Calculated properties

* amorphous organosilicate dielectric (SiCOH) averaging 0.67 methyl groups per silicon atom (simulated as Si₂₇C₁₈O₄₅H₅₄), reaction Si-O + H2 → Si-H + H-O of one molecule with one Si-O bond, at one 1.63 Å bond picked for a low transition state, with the attacked Si bonded to 3 O and 1 C, and the leaving O to 2 Si at an angle of 134° to the bond, before the molecule comes: r2SCAN+rVV10 (remark: the glass is a bond-switching model) net atomic charge on the attacked Si (Bader) 3.14 e, leaving O Bader charge -1.64 e
* amorphous SiO₂ with one OH group per six Si atoms (Si₃₆O₇₅H₆ model), reaction Si-OH + NH3 → Si-NH2 + H2O of one molecule with one Si-OH bond, at one 1.61 Å bond picked as typical, with the attacked Si bonded to 4 O, and the leaving O to 1 H and 1 Si at an angle of 125° to the bond, with the molecule beside it, before it reacts: r2SCAN+rVV10 (remark: the glass is a bond-switching model) net atomic charge on the attacked Si (Bader) 3.26 e, leaving O Bader charge -1.43 e, net atomic charge of the molecule's N from Bader analysis -1.32 e, Bader charge on the transferred H atom 0.46 e
* hydrogenated a-SiCN containing 21 atom % H (Si₄₆N₃₂C₂₆H₂₈ supercell), reaction Si-C + HF → Si-F + H-C of one molecule with one Si-C bond, at one 1.96 Å bond picked for a low transition state, with the attacked Si bonded to 1 N and 3 C, and the leaving C to 4 Si at angles of 85°, 110° and 132° to the bond, at the transition state: r2SCAN+rVV10 (remark: the glass is a bond-switching model) net atomic charge on the attacked Si (Bader) 2.77 e, leaving C Bader charge -2.40 e, net atomic charge of the molecule's F from Bader analysis -0.80 e, Bader charge on the transferred H atom 0.34 e
* hydrogenated amorphous silicon carbonitride (SiCN:H) with 39% H (modelled as Si36N22C28H54), reaction Si-H + NH3 → Si-NH2 + H2 of one molecule with one Si-H bond, at one 1.49 Å bond picked as typical, with the attacked Si bonded to 2 H and 2 C, and the leaving H to 1 Si, before the molecule comes: r2SCAN+rVV10 (remark: the glass is a bond-switching model) net atomic charge on the attacked Si (Bader) 2.70 e, leaving H Bader charge -0.67 e
* amorphous Si₄₀C₄₄H₆₀ (SiC:H, [H] = 42 at.%), reaction Si-H + H2 → Si-H + H2 of one molecule with one Si-H bond, at one 1.5 Å bond picked as typical, with the attacked Si bonded to 1 H and 3 C, and the leaving H to 1 Si, at the transition state: r2SCAN+rVV10 (remark: the glass is a bond-switching model; other bonds change too) net atomic charge on the attacked Si (Bader) 2.68 e, leaving H Bader charge -0.45 e, partial charge (Bader) on the attacking H of the molecule -0.39 e, Bader charge on the transferred H atom 0.08 e
* hydrogenated silicon nitride glass (SiN:H, H atomic fraction 20%) represented by Si₄₄N₆₂H₂₆, reaction Si-N + H2 → Si-H + H-N of one molecule with one Si-N bond, at one 1.78 Å bond picked for a low product, with the attacked Si bonded to 4 N, and the leaving N to 3 Si at angles of 124° and 124° to the bond, at the transition state: r2SCAN+rVV10 (remark: the glass is a bond-switching model; other bonds change too) net atomic charge on the attacked Si (Bader) 3.06 e, leaving N Bader charge -2.14 e, partial charge (Bader) on the attacking H of the molecule -0.44 e, Bader charge on the transferred H atom 0.26 e
* hydrogenated amorphous silicon, with 10% H (modelled as H12Si108), reaction Si-Si + H2O → Si-OH + H-Si of one molecule with one Si-Si bond, at one 2.35 Å bond picked as typical, with the attacked Si bonded to 4 Si, and the leaving Si to 4 Si at angles of 98°, 100° and 102° to the bond, in the product: r2SCAN+rVV10 (remark: a learned potential made the glass) net atomic charge on the attacked Si (Bader) 0.49 e, leaving Si Bader charge 0.75 e, net atomic charge of the molecule's O from Bader analysis -1.46 e, Bader charge on the transferred H atom -0.63 e
* amorphous Si2N2O, reaction Si-N + HF → Si-F + H-N of one molecule with one Si-N bond, at one 1.76 Å bond picked for a low product, with the attacked Si bonded to 2 O and 2 N, and the leaving N to 3 Si at angles of 116° and 130° to the bond, before the molecule comes: r2SCAN+rVV10 (remark: a learned potential made the glass) net atomic charge on the attacked Si (Bader) 3.20 e, leaving N Bader charge -2.32 e
* glassy SiO₂, reaction Si-O + HBr → Si-Br + H-O of one molecule with one Si-O bond, single site picked for low TS energy, d(Si–O) = 1.64 Å, attacked Si coordination 4 O, leaving O coordination 2 Si, ∠Si–O–Si = 128°, results for the product: r2SCAN+rVV10 (remark: a learned potential made the glass) net atomic charge on the attacked Si (Bader) 3.14 e, leaving O Bader charge -1.46 e, net atomic charge of the molecule's Br from Bader analysis -0.68 e, Bader charge on the transferred H atom 0.66 e
* organosilicate glass (SiCOH) with 25% of the bridging O atoms replaced by CH₂ (Si₃₂C₁₆O₄₈H₃₂ supercell), reaction Si-O + H2O → Si-OH + H-O of one molecule with one Si-O bond, at one 1.64 Å bond picked as typical, with the attacked Si bonded to 2 O and 2 C, and the leaving O to 2 Si at an angle of 131° to the bond, before the molecule comes: r2SCAN+rVV10 (remark: the glass is a bond-switching model) net atomic charge on the attacked Si (Bader) 3.03 e, leaving O Bader charge -1.64 e
* glassy Si₃N₄, reaction Si-N + HF → Si-F + H-N of one molecule with one Si-N bond, product, from one representative scissile bond (1.75 Å) with the attacked Si centre bound to 4 N and the leaving-group N bound to 3 Si at 113° and 123° to the scissile bond: r2SCAN+rVV10 (remark: a learned potential made the glass; other bonds change too; the molecule splits at another bond first; the attacked bond doesn't fully break) net atomic charge on the attacked Si (Bader) 3.12 e, leaving N Bader charge -2.03 e, net atomic charge of the molecule's F from Bader analysis -0.91 e, Bader charge on the transferred H atom 0.46 e
* Si₃₂P₄O₇₄ supercell representing PSG with Si/P = 8, reaction Si-O + HBr → Si-Br + H-O of one molecule with one Si-O bond, before reaction, molecule next to a 1.62 Å scissile bond chosen as representative, where the attacked silicon has 4 O ligands and the leaving oxygen binds 2 Si at 148° to the bond: r2SCAN+rVV10 (remark: the glass is a bond-switching model) net atomic charge on the attacked Si (Bader) 3.28 e, leaving O Bader charge -1.64 e, net atomic charge of the molecule's Br from Bader analysis -0.11 e, Bader charge on the transferred H atom 0.16 e
* silicon-rich a-SiN:H ([H] = 13 at.%, cell composition Si₅₂N₅₆H₁₆), reaction Si-N + H2O → Si-OH + H-N of one molecule with one Si-N bond, at one 1.81 Å bond picked for a low product, with the attacked Si bonded to 1 H, 2 N and 1 Si, and the leaving N to 3 Si at angles of 107° and 133° to the bond, before the molecule comes: r2SCAN+rVV10 (remark: the glass is a bond-switching model) net atomic charge on the attacked Si (Bader) 2.19 e, leaving N Bader charge -2.30 e
* glassy La₂Si₂O₇, reaction Si-O + H2O → Si-OH + H-O of one molecule with one Si-O bond, at one 1.59 Å bond picked as typical, with the attacked Si bonded to 4 O, and the leaving O to 1 Si and 2 La at angles of 95° and 119° to the bond, in the product: r2SCAN+rVV10 (remark: a learned potential made the glass; other bonds change too; the attacked bond doesn't fully break) net atomic charge on the attacked Si (Bader) 3.24 e, leaving O Bader charge -1.48 e, net atomic charge of the molecule's O from Bader analysis -1.46 e, Bader charge on the transferred H atom 0.67 e
* amorphous Si4O5N2, reaction Si-N + NH3 → Si-NH2 + H-N of one molecule with one Si-N bond, at one 1.81 Å bond picked for a low transition state, with the attacked Si bonded to 2 O and 2 N, and the leaving N to 3 Si at angles of 86° and 150° to the bond, before the molecule comes: r2SCAN+rVV10 (remark: a learned potential made the glass) net atomic charge on the attacked Si (Bader) 3.18 e, leaving N Bader charge -2.30 e
* organosilicate glass (SiCOH) with one methyl group to each Si (modelled as Si22C22O33H66), reaction Si-CH3 + HF → Si-F + CH4 of one molecule with one Si-CH3 bond, at one 1.85 Å bond picked for a low product, with the attacked Si bonded to 3 O and 1 C, and the leaving C to 3 H and 1 Si at angles of 110°, 110° and 113° to the bond, in the product: r2SCAN+rVV10 (remark: the glass is a bond-switching model) net atomic charge on the attacked Si (Bader) 3.27 e, net atomic charge of the molecule's F from Bader analysis -0.86 e